Within DD-PBE0 on HSE06 geometries, C on B's site next to a vacancy of N in h-BN [P63/mmc] (at the measured lattice, charge -1, spin 1/2, about C1 symmetry, nucleus: N with 3 B at 1.42 to 1.63 Å, part of the defect, 2.8 Å from the atom with the most spin) (remark: this charge is never the stable one) is found to have a ¹⁴N isotropic hyperfine coupling constant of 0.24 MHz, a ¹⁴N anisotropic hyperfine constant b (A∥ = a + 2b) of 0.33 MHz, an e²Qq/h (¹⁴N) of -2.73 MHz and a spin density integrated over the atom's Voronoi cell of 0.004 electrons.
Sb solute substituting for Ta at the edge dislocation with Burgers vector 1/2⟨111⟩ in Ta (tantalum) [Im-3m] (slip vector 1/2⟨111⟩ on (110), line sense along ⟨112⟩, one defect per 8.0 Å of dislocation length) was studied in r²SCAN on PBEsol geometries (remark: this method missed its lab check), where its dislocation binding energy Eb (Eb > 0 means attraction) equals 0.14 eV.
Rh at the Mo position (Rh_Mo) in 2H-molybdenum diselenide was studied in DD-RSH-CAM, where its emission linewidth at 300 K for hole capture by the -1 charge state equals 0.19 eV.
Bi segregated to the coincidence interface between Mo(110) and body-centered cubic Ta(110) (lowest-energy site, 1 solute atom per 0.63 nm², 9:8 coincidence of surface unit cells, 19.5° in-plane rotation, Ta strained by 1.1% and 1.1%) was studied in r²SCAN (remark: an idealized interface, with no sites tried inside the Ta; an atom of the conductor has entered the other material), where its r_min(Bi–Mo) measured from the solute equals 2.74 Å, its r_min(Bi–Ta) measured from the solute equals 2.76 Å, its atoms-in-molecules (AIM) charge of the Bi solute atom equals -0.74 e and its V_Voronoi of the Bi solute equals 17.4 Å3.